Simulation summary

gaseous SiCl3(OiPr) (name: trichloro(isopropoxy)silane) was studied in binary-encounter-Bethe (BEB) theory on Hartree-Fock orbitals with an ωB97M-V threshold (remark: not checked against measurements), where its 100 eV total electron ionisation (EI) cross-section equals 19.7 Å², its 200 eV total electron ionisation (EI) cross-section equals 15.7 Å², its 500 eV total electron ionisation (EI) cross-section equals 9.19 Å² and its 1000 eV total electron ionisation (EI) cross-section equals 5.56 Å². gaseous GaH3 (name: gallium trihydride) was studied in binary-encounter-Bethe (BEB) theory on Hartree-Fock orbitals with an ωB97M-V threshold (remark: not checked against measurements), where its 100 eV total electron ionisation (EI) cross-section equals 4.30 Å², its 200 eV total electron ionisation (EI) cross-section equals 3.42 Å², its 500 eV total electron ionisation (EI) cross-section equals 2.14 Å² and its 1000 eV total electron ionisation (EI) cross-section equals 1.37 Å². gaseous SiCl3(NCO) (name: trichloro(isocyanato)silane) was studied in binary-encounter-Bethe (BEB) theory on Hartree-Fock orbitals with an ωB97M-V threshold (remark: not checked against measurements), where its 100 eV total electron ionisation (EI) cross-section equals 14.3 Å², its 200 eV total electron ionisation (EI) cross-section equals 11.5 Å², its 500 eV total electron ionisation (EI) cross-section equals 6.83 Å² and its 1000 eV total electron ionisation (EI) cross-section equals 4.15 Å². Within binary-encounter-Bethe (BEB) theory on Hartree-Fock orbitals with an ωB97M-V threshold, gaseous InFI2 (name: fluorodiiodoindium) (remark: not checked against measurements) is found to have a 100 eV total electron ionisation (EI) cross-section of 13.1 Å², a 200 eV total electron ionisation (EI) cross-section of 10.2 Å², a 500 eV total electron ionisation (EI) cross-section of 6.06 Å² and a 1000 eV total electron ionisation (EI) cross-section of 3.70 Å². Within binary-encounter-Bethe (BEB) theory on Hartree-Fock orbitals with an ωB97M-V threshold, gaseous ZnMeBr (name: bromo(methyl)zinc) (remark: not checked against measurements) is found to have a 100 eV total electron ionisation (EI) cross-section of 9.69 Å², a 200 eV total electron ionisation (EI) cross-section of 7.69 Å², a 500 eV total electron ionisation (EI) cross-section of 4.67 Å² and a 1000 eV total electron ionisation (EI) cross-section of 2.92 Å². gaseous SiFCl2I (name: dichlorofluoroiodosilane) was studied in binary-encounter-Bethe (BEB) theory on Hartree-Fock orbitals with an ωB97M-V threshold (remark: not checked against measurements), where its 100 eV total electron ionisation (EI) cross-section equals 13.2 Å², its 200 eV total electron ionisation (EI) cross-section equals 10.3 Å², its 500 eV total electron ionisation (EI) cross-section equals 5.94 Å² and its 1000 eV total electron ionisation (EI) cross-section equals 3.58 Å². Within binary-encounter-Bethe (BEB) theory on Hartree-Fock orbitals with an ωB97M-V threshold, gaseous PClBr2 (name: dibromochlorophosphine) (remark: not checked against measurements) is found to have a 100 eV total electron ionisation (EI) cross-section of 12.9 Å², a 200 eV total electron ionisation (EI) cross-section of 9.75 Å², a 500 eV total electron ionisation (EI) cross-section of 5.48 Å² and a 1000 eV total electron ionisation (EI) cross-section of 3.26 Å². Within binary-encounter-Bethe (BEB) theory on Hartree-Fock orbitals with an ωB97M-V threshold, gaseous SiH(OMe)3 (name: trimethoxysilane) (remark: not checked against measurements) is found to have a 100 eV total electron ionisation (EI) cross-section of 15.4 Å², a 200 eV total electron ionisation (EI) cross-section of 12.7 Å², a 500 eV total electron ionisation (EI) cross-section of 7.68 Å² and a 1000 eV total electron ionisation (EI) cross-section of 4.71 Å². gaseous GeF2I2 (name: difluorodiiodogermane) was studied in binary-encounter-Bethe (BEB) theory on Hartree-Fock orbitals with an ωB97M-V threshold (remark: not checked against measurements), where its 100 eV total electron ionisation (EI) cross-section equals 12.7 Å², its 200 eV total electron ionisation (EI) cross-section equals 9.95 Å², its 500 eV total electron ionisation (EI) cross-section equals 5.82 Å² and its 1000 eV total electron ionisation (EI) cross-section equals 3.53 Å². gaseous ZrCl3(NSi2H6) (name: trichloro(disilylamido)zirconium) was studied in binary-encounter-Bethe (BEB) theory on Hartree-Fock orbitals with an ωB97M-V threshold (remark: not checked against measurements; Hartree-Fock's electronic state may differ from DFT's), where its 100 eV total electron ionisation (EI) cross-section equals 20.9 Å², its 200 eV total electron ionisation (EI) cross-section equals 16.2 Å², its 500 eV total electron ionisation (EI) cross-section equals 9.35 Å² and its 1000 eV total electron ionisation (EI) cross-section equals 5.62 Å². gaseous H2S2 (name: disulfane) was studied in binary-encounter-Bethe (BEB) theory on Hartree-Fock orbitals with an ωB97M-V threshold (remark: not checked against measurements), where its 100 eV total electron ionisation (EI) cross-section equals 7.54 Å², its 200 eV total electron ionisation (EI) cross-section equals 5.62 Å², its 500 eV total electron ionisation (EI) cross-section equals 3.14 Å² and its 1000 eV total electron ionisation (EI) cross-section equals 1.86 Å². Within binary-encounter-Bethe (BEB) theory on Hartree-Fock orbitals with an ωB97M-V threshold, gaseous C2F (name: fluoroethynyl radical) (remark: not checked against measurements) is found to have a 100 eV total electron ionisation (EI) cross-section of 4.19 Å², a 200 eV total electron ionisation (EI) cross-section of 3.56 Å², a 500 eV total electron ionisation (EI) cross-section of 2.22 Å² and a 1000 eV total electron ionisation (EI) cross-section of 1.38 Å². gaseous TaCl4(OMe) (name: tetrachloro(methoxo)tantalum) was studied in binary-encounter-Bethe (BEB) theory on Hartree-Fock orbitals with an ωB97M-V threshold (remark: not checked against measurements; Hartree-Fock's electronic state may differ from DFT's), where its 100 eV total electron ionisation (EI) cross-section equals 18.9 Å², its 200 eV total electron ionisation (EI) cross-section equals 15.1 Å², its 500 eV total electron ionisation (EI) cross-section equals 8.85 Å² and its 1000 eV total electron ionisation (EI) cross-section equals 5.37 Å². gaseous NiFCl (name: chlorofluoronickel) was studied in binary-encounter-Bethe (BEB) theory on Hartree-Fock orbitals with an ωB97M-V threshold (remark: not checked against measurements; Hartree-Fock's electronic state may differ from DFT's), where its 100 eV total electron ionisation (EI) cross-section equals 6.58 Å², its 200 eV total electron ionisation (EI) cross-section equals 5.74 Å², its 500 eV total electron ionisation (EI) cross-section equals 3.75 Å² and its 1000 eV total electron ionisation (EI) cross-section equals 2.40 Å². gaseous Si(iBu)Cl3 (name: trichloro(isobutyl)silane) was studied in binary-encounter-Bethe (BEB) theory on Hartree-Fock orbitals with an ωB97M-V threshold (remark: not checked against measurements), where its 100 eV total electron ionisation (EI) cross-section equals 20.9 Å², its 200 eV total electron ionisation (EI) cross-section equals 16.4 Å², its 500 eV total electron ionisation (EI) cross-section equals 9.50 Å² and its 1000 eV total electron ionisation (EI) cross-section equals 5.72 Å². Within binary-encounter-Bethe (BEB) theory on Hartree-Fock orbitals with an ωB97M-V threshold, gaseous GaMe2(O2CH) (name: (formato)dimethylgallium) (remark: not checked against measurements) is found to have a 100 eV total electron ionisation (EI) cross-section of 12.7 Å², a 200 eV total electron ionisation (EI) cross-section of 10.6 Å², a 500 eV total electron ionisation (EI) cross-section of 6.60 Å² and a 1000 eV total electron ionisation (EI) cross-section of 4.14 Å². gaseous Nb(SiH3)F4 (name: tetrafluoro(silyl)niobium) was studied in binary-encounter-Bethe (BEB) theory on Hartree-Fock orbitals with an ωB97M-V threshold (remark: not checked against measurements; Hartree-Fock's electronic state may differ from DFT's), where its 100 eV total electron ionisation (EI) cross-section equals 10.8 Å², its 200 eV total electron ionisation (EI) cross-section equals 9.44 Å², its 500 eV total electron ionisation (EI) cross-section equals 6.03 Å² and its 1000 eV total electron ionisation (EI) cross-section equals 3.79 Å². gaseous BMe2(OiPr) (name: isopropoxydimethylborane) was studied in binary-encounter-Bethe (BEB) theory on Hartree-Fock orbitals with an ωB97M-V threshold (remark: not checked against measurements), where its 100 eV total electron ionisation (EI) cross-section equals 16.4 Å², its 200 eV total electron ionisation (EI) cross-section equals 13.2 Å², its 500 eV total electron ionisation (EI) cross-section equals 7.79 Å² and its 1000 eV total electron ionisation (EI) cross-section equals 4.73 Å². gaseous ZrCl3(OAc) (name: (acetato)trichlorozirconium) was studied in binary-encounter-Bethe (BEB) theory on Hartree-Fock orbitals with an ωB97M-V threshold (remark: not checked against measurements; Hartree-Fock's electronic state may differ from DFT's), where its 100 eV total electron ionisation (EI) cross-section equals 18.2 Å², its 200 eV total electron ionisation (EI) cross-section equals 14.8 Å², its 500 eV total electron ionisation (EI) cross-section equals 8.83 Å² and its 1000 eV total electron ionisation (EI) cross-section equals 5.39 Å². Within binary-encounter-Bethe (BEB) theory on Hartree-Fock orbitals with an ωB97M-V threshold, gaseous NCl2Br (name: bromodichloroamine) (remark: not checked against measurements) is found to have a 100 eV total electron ionisation (EI) cross-section of 11.1 Å², a 200 eV total electron ionisation (EI) cross-section of 8.63 Å², a 500 eV total electron ionisation (EI) cross-section of 4.99 Å² and a 1000 eV total electron ionisation (EI) cross-section of 3.00 Å². Within binary-encounter-Bethe (BEB) theory on Hartree-Fock orbitals with an ωB97M-V threshold, gaseous CF2=C=CF2 (name: tetrafluoroallene) (remark: not checked against measurements) is found to have a 100 eV total electron ionisation (EI) cross-section of 8.24 Å², a 200 eV total electron ionisation (EI) cross-section of 7.49 Å², a 500 eV total electron ionisation (EI) cross-section of 4.92 Å² and a 1000 eV total electron ionisation (EI) cross-section of 3.13 Å². Within binary-encounter-Bethe (BEB) theory on Hartree-Fock orbitals with an ωB97M-V threshold, gaseous WFCl5 (name: pentachlorofluorotungsten) (remark: not checked against measurements; Hartree-Fock's electronic state may differ from DFT's) is found to have a 100 eV total electron ionisation (EI) cross-section of 18.2 Å², a 200 eV total electron ionisation (EI) cross-section of 14.7 Å², a 500 eV total electron ionisation (EI) cross-section of 8.69 Å² and a 1000 eV total electron ionisation (EI) cross-section of 5.28 Å². gaseous Sn(CH2tBu)Cl3 (name: trichloro(neopentyl)tin) was studied in binary-encounter-Bethe (BEB) theory on Hartree-Fock orbitals with an ωB97M-V threshold (remark: not checked against measurements), where its 100 eV total electron ionisation (EI) cross-section equals 23.8 Å², its 200 eV total electron ionisation (EI) cross-section equals 18.6 Å², its 500 eV total electron ionisation (EI) cross-section equals 10.7 Å² and its 1000 eV total electron ionisation (EI) cross-section equals 6.47 Å². gaseous WF5(NH2) (name: amidopentafluorotungsten) was studied in binary-encounter-Bethe (BEB) theory on Hartree-Fock orbitals with an ωB97M-V threshold (remark: not checked against measurements; Hartree-Fock's electronic state may differ from DFT's), where its 100 eV total electron ionisation (EI) cross-section equals 9.91 Å², its 200 eV total electron ionisation (EI) cross-section equals 9.26 Å², its 500 eV total electron ionisation (EI) cross-section equals 6.19 Å² and its 1000 eV total electron ionisation (EI) cross-section equals 3.96 Å². gaseous GaF3(SMe2) (name: (dimethyl sulfide)trifluorogallium) was studied in binary-encounter-Bethe (BEB) theory on Hartree-Fock orbitals with an ωB97M-V threshold (remark: not checked against measurements), where its 100 eV total electron ionisation (EI) cross-section equals 13.1 Å², its 200 eV total electron ionisation (EI) cross-section equals 11.4 Å², its 500 eV total electron ionisation (EI) cross-section equals 7.33 Å² and its 1000 eV total electron ionisation (EI) cross-section equals 4.65 Å². gaseous TaCl5(thf) (name: pentachloro(tetrahydrofuran)tantalum) was studied in binary-encounter-Bethe (BEB) theory on Hartree-Fock orbitals with an ωB97M-V threshold (remark: not checked against measurements; its ionization threshold is unsure; Hartree-Fock's electronic state may differ from DFT's), where its 100 eV total electron ionisation (EI) cross-section equals 28.4 Å², its 200 eV total electron ionisation (EI) cross-section equals 22.6 Å², its 500 eV total electron ionisation (EI) cross-section equals 13.2 Å² and its 1000 eV total electron ionisation (EI) cross-section equals 8.03 Å². gaseous MoCl5(OH) (name: pentachloro(hydroxo)molybdenum) was studied in binary-encounter-Bethe (BEB) theory on Hartree-Fock orbitals with an ωB97M-V threshold (remark: not checked against measurements; Hartree-Fock's electronic state may differ from DFT's), where its 100 eV total electron ionisation (EI) cross-section equals 19.6 Å², its 200 eV total electron ionisation (EI) cross-section equals 15.6 Å², its 500 eV total electron ionisation (EI) cross-section equals 9.15 Å² and its 1000 eV total electron ionisation (EI) cross-section equals 5.55 Å². Within binary-encounter-Bethe (BEB) theory on Hartree-Fock orbitals with an ωB97M-V threshold, gaseous GeH3(iPr) (name: isopropylgermane) (remark: not checked against measurements) is found to have a 100 eV total electron ionisation (EI) cross-section of 12.1 Å², a 200 eV total electron ionisation (EI) cross-section of 9.30 Å², a 500 eV total electron ionisation (EI) cross-section of 5.32 Å² and a 1000 eV total electron ionisation (EI) cross-section of 3.19 Å². Within binary-encounter-Bethe (BEB) theory on Hartree-Fock orbitals with an ωB97M-V threshold, gaseous SF (name: sulfur monofluoride) (remark: not checked against measurements) is found to have a 100 eV total electron ionisation (EI) cross-section of 4.07 Å², a 200 eV total electron ionisation (EI) cross-section of 3.38 Å², a 500 eV total electron ionisation (EI) cross-section of 2.06 Å² and a 1000 eV total electron ionisation (EI) cross-section of 1.27 Å². Within binary-encounter-Bethe (BEB) theory on Hartree-Fock orbitals with an ωB97M-V threshold, gaseous SnCl3(NSi2H6) (name: trichloro(disilylamido)tin) (remark: not checked against measurements) is found to have a 100 eV total electron ionisation (EI) cross-section of 20.3 Å², a 200 eV total electron ionisation (EI) cross-section of 15.6 Å², a 500 eV total electron ionisation (EI) cross-section of 8.87 Å² and a 1000 eV total electron ionisation (EI) cross-section of 5.31 Å². gaseous (SiH3)2O (name: disiloxane) was studied in binary-encounter-Bethe (BEB) theory on Hartree-Fock orbitals with an ωB97M-V threshold (remark: not checked against measurements), where its 100 eV total electron ionisation (EI) cross-section equals 8.88 Å², its 200 eV total electron ionisation (EI) cross-section equals 6.90 Å², its 500 eV total electron ionisation (EI) cross-section equals 3.98 Å² and its 1000 eV total electron ionisation (EI) cross-section equals 2.39 Å². gaseous AlH2Cl (name: chlorodihydridoaluminium) was studied in binary-encounter-Bethe (BEB) theory on Hartree-Fock orbitals with an ωB97M-V threshold (remark: not checked against measurements), where its 100 eV total electron ionisation (EI) cross-section equals 6.50 Å², its 200 eV total electron ionisation (EI) cross-section equals 4.85 Å², its 500 eV total electron ionisation (EI) cross-section equals 2.70 Å² and its 1000 eV total electron ionisation (EI) cross-section equals 1.60 Å².